First-principles data

crystal & symmetry & case & method & remark & result \\
\hline
baddeleyite-type hafnia & - & nearest-neighbor Si_Hf–W_Hf pair, charge -1, spin 1/2, about C1 symmetry, nucleus: O with 1 W at 2.06 Å and 2 Hf at 2.09 to 2.14 Å, 2.06 Å from the atom with the most spin & PBEsol on HSE06 geometries & may be spin-contaminated & isotropic hyperfine interaction with the oxygen-17 nucleus 49.2 MHz; A_dip(¹⁷O) (A∥ = A_iso + 2A_dip) 5.91 MHz; ¹⁷O quadrupole coupling constant -1.94 MHz; spin density integrated over the atom's Voronoi cell 0.022 electrons \\
β-ZrF4(100) with one added ZrF4 unit & - & reaction Zr* + 4 F* + N2H4(g) → ZrF4(N2H4)(g) at the added Zr atom (originally bonded to 6 F), surface unit cell of 1.54 nm² & rev-vdW-DF2//r²SCAN+rVV10 & not checked against measurements & overall reaction energy per atom removed 0.36 eV \\
an O vacancy near the interface of SiO2 on Si0.5Ge0.5(001) strained to Si & - & 0.9 Å into the Si0.5Ge0.5 from interface 1, total charge 0, reaction: among the atoms of Si-Si + NH3, a step that breaks N-H and forms Si-H & r²SCAN & one path at one site in one model; not checked against measurements & energy of the initial state with respect to the neutral site plus free NH3 -0.32 eV; EFS relative to neutral site + NH3(g) -0.76 eV \\
bare α-quartz SiO2(0001) reconstructed into surface Si–O–Si bridges & - & etch step (*O)3SiF + HCl(g) → (*O)2SiClF + *OH (HCl breaking the Si-O back bond; once the site has reacted with 1 HF), 1.44 nm² supercell & transition-state theory on HSE06-D3(BJ)//r²SCAN+rVV10 with a ωB97M-V cluster correction & r2SCAN+rVV10 missed its lab check on barriers & decadic logarithm of the barrier-crossing frequency per vacant site in s⁻¹ from the gas at 1 Torr and 25 °C -19.5; decadic logarithm of the barrier-crossing frequency per vacant site in s⁻¹ from the gas at 1 Torr and 250 °C -10.2; decadic logarithm of the barrier-crossing frequency per vacant site in s⁻¹ from the gas at 1 Torr and 600 °C -5.1; base-10 logarithm of the first-order rate constant in s⁻¹ for reaction of the adsorbed reactant at 25 °C -14.0; base-10 logarithm of the first-order rate constant in s⁻¹ for reaction of the adsorbed reactant at 250 °C -3.4 \\
a-In-Ga-O (cation ratio In:Ga = 1:5) & - & O atom (bonded to 3 Ga at 1.86 to 1.96 Å) (the higher in coupling of 2 such), defect-free quenched configuration #7 & LAK on r²SCAN geometries & such values missed their lab check; a learned potential made the glass & ¹⁷O C_Q 6.08 MHz \\
acid hydrolysis by H3O⁺ of the Si–H bond of the silicon model cluster SiH2(SiH3)–H in water & - & reactants plus 3 explicit H2O, etchant conc. 1 M, direct non-adduct route & ωB97M-V/SMD//B3LYP-D4 & this method missed its lab check; probably too high, as the hydronium must stay beside the bond & maximum Gibbs energy rise from the reactants or any minimum to a later transition state at 25 °C 134.0 kJ mol⁻¹; log10 of the Eyring rate constant per bond (s⁻¹) at 25 °C and 1 M etchant -10.7; log10 of the bimolecular Eyring rate constant per bond (L mol⁻¹ s⁻¹, 25 °C, dilute limit) -10.7 \\
an N dangling bond (backed by two Si) with added F near the interface of Si3N4 on the polar faces of Al0.25Ga0.75N & - & 1.8 Å into the amorphous Si3N4 from interface 2, the N face, (000-1), of Al0.25Ga0.75N against Si3N4 & r²SCAN & one site in one model; a metastable level in HSE06; the glass itself may hold the carrier; a lower structure may be missing; a nearby site is lower; a lower state of another sort isn't counted; the carrier is trapped on other atoms nearby; the same calculation in HSE06 missed its lab check & (+1/0) charge transition level above the VBM of Al0.25Ga0.75N 0.75 eV \\
splitting of chemisorbed HCHO into adsorbed CH2 and an oxygen adatom on Al-terminated NiAl(100) & - & - & harmonic transition-state theory on rev-vdW-DF2 & this method missed its lab check on barriers & base-10 logarithm of the forward reaction rate constant in s⁻¹ at 200 °C 6.5; base-10 logarithm of the forward reaction rate constant in s⁻¹ at 300 °C 7.8; base-10 logarithm of the forward reaction rate constant in s⁻¹ at 400 °C 8.7; log₁₀(k_−1/s⁻¹), reverse step, per site with θ = 1 for each reacting adsorbate, T = 300 °C -4.8; log10 of the reaction probability per incident gas molecule at 300 °C 0.0 \\
oxidation by aqueous H2SO5 of the Si–Si bond in silicon modeled as a SiH2(OH)–SiH3 cluster & - & 3 additional explicit water molecules, 1 M preassociated etchant, stepwise oxidation & B3LYP-D4/C-PCM & this method missed its lab check & free energy difference at 25 °C between the two points that fix the ωB97M-V barrier (upper minus lower) 69.7 kJ mol⁻¹ \\
EtSH adsorbed on fluorinated bixbyite Y2O3(111), with 9.3 F per nm² & - & coverage 0.52 per nm², intact & RPBE-D3//r²SCAN+rVV10 & not checked against measurements; one of several forms of this termination & adsorption energy E_ads (negative = exothermic) -0.59 eV \\
amorphous In-Ga oxide (In:Ga = 2:1) & - & In atom (bonded to 5 O; 2.49 Å from the defect) at interstitial H (charge +1; as a hydroxyl; nearest metals In at 2.5 Å, In at 2.5 Å, In at 2.8 Å, In at 3.0 Å and In at 3.1 Å) & LAK on r²SCAN geometries & such values missed their lab check, which had only other elements; a learned potential made the glass; the sign means little, as η is near 1 & ¹¹⁵In quadrupole coupling C_Q (eQV_zz/h) 106 MHz \\
antipolar orthorhombic (Pbca) ZrO2 & - & clamped to the polar phase's (011) plane at 0% biaxial strain, in its own lowest orientation & PBEsol & not checked against measurements & shortest edge length of the pseudo-cubic unit cell 5.023 Å; length of the middle pseudocubic axis 5.074 Å; longest pseudocubic lattice parameter 5.257 Å \\
isolated Sb adatom on Zr(0001) & - & - & r²SCAN+rVV10 & not checked against measurements; the slab's magnetism may be an artefact & atomic adsorption energy with respect to the isolated atom (negative means binding) -4.632 eV \\
gaseous Mn(iPr-amd) & - & name: (N,N'-diisopropylacetamidinato)manganese & G0W0@ωB97X-D3(BJ)//ωB97X-D3(BJ) & not checked against measurements & binding energy of occupied level 31, counted from the highest, with levels of like energy grouped 20.1 eV; binding energy of occupied level 32, counted from the highest, with levels of like energy grouped 22.3 eV; binding energy of occupied level 33, counted from the highest, with levels of like energy grouped 23.4 eV; binding energy of occupied level 34, counted from the highest, with levels of like energy grouped 23.4 eV; binding energy of occupied level 35, counted from the highest, with levels of like energy grouped 24.9 eV; binding energy of occupied level 36, counted from the highest, with levels of like energy grouped 26.7 eV \\
Si (silicon) & - & nearest-neighbor Sn_Si–C_i pair, total magnetic moment 1 μB for q = +1 and 0 μB for q = 0 & DD-r²SCAN & from an extrapolated curve; such barriers missed their lab check, and real ones can be far lower & classical electron-capture energy barrier from the crossing of the configuration-coordinate curves, initial charge +1 1.36 eV; classical hole trapping barrier from configuration-coordinate potential energy curves, defect charge 0 before capture 0.16 eV \\
interstitial O in amorphous In-Ga-Zn oxide (In:Ga:Zn = 5:1:6) & - & at a site where it rests at charge 0 as a peroxide ion, with O bonded to Zn at 1.97 Å, Zn at 1.99 Å, and O bonded to In at 2.15 Å, In at 2.24 Å & r²SCAN & a learned potential made the glass; not checked against measurements, and a related check on crystals missed; one site in one model; includes a lasting rearrangement of the glass & (0/-2) defect level above the top of the valence band 0.64 eV \\
Y at the Σ19 (116)[1-10] symmetric tilt grain boundary in bcc Mo & - & solute coverage of one atom per 0.61 nm² & RPBE & only its sign in r2SCAN was checked against measurements & Rice-Wang change in work of separation per solute atom, solute left in its as-cleaved position (negative if embrittling) 0.29 eV \\
gas-phase dissociative ionization e⁻ + CoCp(thf) → Co(thf) + Cp⁺ + 2 e⁻ & - & thf: tetrahydrofuran & r²SCAN-D4//ωB97X-D3(BJ) & not checked against measurements & thermodynamic threshold (T = 0 K) 11.64 eV \\
amorphous Ga-Zn oxide (Ga:Zn = 1:1) & - & Zn atom (neighbours O at 1.93, 1.95 and 2.06 Å; H at 1.61 Å; nearest metal Zn at 2.58 Å; 1.61 Å from the defect) at an O vacancy holding two H (charge 0; as two H on metals; the missing O was bonded to 2 Ga and 1 Zn; nearest metals Ga at 1.7 Å, Ga at 2.9 Å, Ga at 3.1 Å, Zn at 3.6 Å and Ga at 3.7 Å) & r²SCAN ΔSCF & not checked against measurements; a learned potential made the glass; includes a lasting rearrangement of the glass & Zn 2p binding energy relative to the average for zinc in the defect-free film -0.01 eV \\
(01-12) GaF3 at the fivefold site & - & ligand transfer F* + AlCl3 → Cl* + AlFCl2, which hands Cl to a top Ga atom (originally bonded to 5 F), surface unit cell of 2.01 nm² & r²SCAN+rVV10 & this method missed its lab check on barriers; no saddle was found; the ligand ends on another atom & reaction barrier with respect to the adsorbed reactant 2.13 eV \\
amorphous oxide with a metal composition of In:Ga:Zn = 5:1:3 & - & O atom (bonded to 1 Ga and 2 Zn; 2.95 Å from the defect) at an O vacancy holding two H (charge +2; as one H on metal and a hydroxyl; the missing O was bonded to 2 In, 1 Ga and 1 Zn; nearest metals In at 2.2 Å, Zn at 2.2 Å, In at 2.3 Å, Ga at 2.3 Å and In at 3.4 Å) & HSE06 on r²SCAN geometries & such values missed their lab check; a learned potential made the glass & ¹⁷O C_Q 4.39 MHz \\
a-Ga-Zn-O (cation ratio Ga:Zn = 1:2) & - & Zn atom (bonded to 4 O at 1.92 to 2.05 Å) (the lower in coupling of 2 such), defect-free quenched configuration #5 & r²SCAN with semicore states & such values missed their lab check; a learned potential made the glass; the sign means little, as η is near 1 & ⁶⁷Zn quadrupole coupling C_Q (eQV_zz/h) -23.9 MHz \\
rock salt Al0.75Sc0.25N with compensating vacancies on 2.08% of the cation sites and compensating vacancies on 2.08% of the N sites & - & stress-free, one quasi-random Al35Sc12N47 cell & PBEsol & the same calculation in r2SCAN+rVV10 missed its lab check & energy relative to the wurtzite-type (B4) structure 41.7 meV per formula unit \\
As2Se3 (arsenic selenide) & C2/m, No. 12 & Li_As, Wyckoff letter i, multiplicity 4, bonded to 6 Se, mean bond length 2.68 Å & DD-RSH-CAM & - & shortest Li–Se bond length, q = 0 2.57 Å; Li dopant offset from the lattice site at q = 0 0.37 Å; shortest Li–Se bond length, q = -2 2.61 Å; Li dopant offset from the lattice site at q = -2 0.07 Å \\